{"formula": "InGaZnO4 in the amorphous phase", "case": "O atom (bonded to 1 In and 2 Ga; 3.60 Å from the defect) at an O vacancy holding one H (charge +1; as H on metal; the missing O was bonded to 3 In and 1 Ga; nearest metals Ga at 1.9 Å, In at 2.2 Å, In at 2.4 Å, In at 2.6 Å and Ga at 3.6 Å)", "xc": "LAK on r2SCAN geometries", "remark": "such values missed their lab check; a learned potential made the glass", "quadrupole coupling C_Q of ¹⁷O [MHz]": 5.04}